Computed values

## C10H18CdN4O8 in C2/m
r2SCAN+rVV10 results
hole mass (along b): 1.9 m_e
hole mass (at 4° from the normal to the bc plane): 29 m_e

## Sr2Pd3InAs4 in P-4m2
r2SCAN results
interband ε2 (3 eV): 8.9
interband ε2 (5 eV): 7.8

## Zn4Ga in R-3m
r2SCAN results
reflectance (450 nm): 80 %
reflectance (550 nm): 80 %
reflectance (633 nm): 88 %
reflectance (650 nm): 89 %

## Rh2Se in Cmcm
HSE06 results
calculated band gap: 0.00 eV

## TaCoAl2 in P4/mmm
r2SCAN results
mean interband ε2 from 800 to 2500 nm: 38

## Nb4W3Rh in Pmmm
r2SCAN results
volume: 16.6 Å³ per atom

## Ni6SiS2 in I4mm
r2SCAN results
nearest neighbours (Ni–S): 2.12 Å
nearest neighbours (Ni–Si): 2.43 Å
nearest neighbours (Ni–Ni): 2.45 Å

## CaZn2In2 in I4/mmm
r2SCAN results
mean Bader basin volume (Ca): 15.7 Å³
mean Bader basin volume (Zn): 22.0 Å³
mean Bader basin volume (In): 25.9 Å³

## CoPd4 in I4/mmm
r2SCAN results
nearest neighbours (Co–Pd): 2.61 Å
nearest neighbours (Pd–Pd): 2.71 Å

## Li6CoBr8 in Fm-3m
r2SCAN+U results
energy above hull: 7 meV/atom
density: 3.76 g/cm³

## TiNbB4 in Immm
r2SCAN results
width of hyperbolic range: 0.00 eV
mean interband ε2 from 800 to 2500 nm: 28

## MgPdSi in P21/c
r2SCAN results
mean Bader basin volume (Mg): 6.2 Å³
mean Bader basin volume (Pd): 24.5 Å³
mean Bader basin volume (Si): 18.5 Å³

## Fr2KGa9 in I-4m2
r2SCAN+SOC results
valence spin splitting: 5 meV
conduction spin splitting: 23 meV

## K2LaPu3O12 in C2/m
r2SCAN+U results
net spin moment (with spin-orbit coupling): 2.82 μB per formula unit

## V4Mn2Ga3C3 in C2/c
r2SCAN results
magnetisation: 0.44 T
spin polarisation at Fermi level: -31 %

## SrAgGe in Imm2
r2SCAN results
remark: metallic, and in good metals electrons carry most of the heat
bulk over shear modulus: 1.64
longitudinal sound speed: 3.93 km/s
transverse sound speed: 2.28 km/s
mean sound speed: 2.53 km/s
Debye temperature: 261 K
minimum lattice thermal conductivity: 0.57 W/(m K)

## Mg2Ag5Zn in Pbam
r2SCAN results
colour CIELAB (L*): 87
colour CIELAB (a*): 4
colour CIELAB (b*): -1
colour CIELAB (C*): 4

## Ca8PtZn2 in Cm
r2SCAN results
states at the Fermi level: 0.76 per eV per atom

## NaTlS2O7 in P-1
r2SCAN results
electron density of states mass: 0.81 m_e
effective density of conduction states at 300 K: 1.8e+19 per cm³
distance to the next conduction band: 0.34 eV
hole mass: 6.0 m_e
hole density of states mass: 7.4 m_e
effective density of valence states at 300 K: 5e+20 per cm³

## BaCu2F8 in I422
r2SCAN results
net magnetic moment: 0.00 μB per atom

## Y2ZnGa3 in Pmm2
r2SCAN results
volume: 20.3 Å³ per atom

## Ca2IrCu3Sn4 in P-4m2
r2SCAN results
states at the Fermi level: 0.45 per eV per atom

## SrCa2P2 in P-3m1
HSE06 results
calculated least direct gap: 2.74 eV
calculated band gap with spin-orbit coupling: 2.32 eV

## YMg2Ga3 in P-3m1
r2SCAN results
plasma frequency: 6.47 eV
rms Fermi velocity: 8.85 ×10⁵ m/s
resistivity times mean free path: 10.8 ×10⁻¹⁶ Ω m²
lowest plasma frequency: 6.15 eV
highest plasma frequency: 7.07 eV
resistivity times mean free path along best axis: 9.19 ×10⁻¹⁶ Ω m²